{"formula": "gaseous SiCl3⁺", "case": "singlet, cation of: silicon trichloride", "xc": "ωB97X-D3(BJ)", "harmonic wavenumber (mode 1 of 6 in ascending order) [cm-1]": 187, "harmonic wavenumber (mode 2 of 6 in ascending order) [cm-1]": 187, "harmonic wavenumber (mode 3 of 6 in ascending order) [cm-1]": 248, "harmonic wavenumber (mode 4 of 6 in ascending order) [cm-1]": 477, "harmonic wavenumber (mode 5 of 6 in ascending order) [cm-1]": 774, "harmonic wavenumber (mode 6 of 6 in ascending order) [cm-1]": 774}
{"formula": "germanium (100)-(2×1) surface with one OH group and one hydrogen atom per dimer and the groups lined up on one side of the row", "case": "band of the symmetric N-C stretch of CH3 bonded to N (mixed with the rock of CH3 bonded to N; 3 modes per cell) at the reacting site after the step O-H* + Hf(NMe2)4 → O-Hf(NMe2)3* + HNMe2, cell area 1.3 nm²", "xc": "rev-vdW-DF2", "remark": "the product may have lower forms", "harmonic wavenumber (intensity-weighted mean) [cm-1]": 936}
{"formula": "hydroxylated monoclinic HfO2(-111) slab carrying 2.3 bridging and 2.3 terminal OH groups per square nanometer", "case": "band of the bend of OH bonded to Hf (one mode per cell) at the reacting site before the step O-H* + SiMe3(NMe2) → O-SiMe3* + HNMe2, cell area 1.3 nm²", "xc": "r2SCAN+rVV10", "remark": "such values missed their lab check in r2SCAN+rVV10", "harmonic wavenumber [cm-1]": 690}
{"formula": "gaseous SF2Br⁻", "case": "singlet, anion of: bromodifluorosulfur", "xc": "ωB97X-D3(BJ)", "harmonic wavenumber (mode 1 of 6 in ascending order) [cm-1]": 132, "harmonic wavenumber (mode 2 of 6 in ascending order) [cm-1]": 184, "harmonic wavenumber (mode 3 of 6 in ascending order) [cm-1]": 203, "harmonic wavenumber (mode 4 of 6 in ascending order) [cm-1]": 367, "harmonic wavenumber (mode 5 of 6 in ascending order) [cm-1]": 560, "harmonic wavenumber (mode 6 of 6 in ascending order) [cm-1]": 788}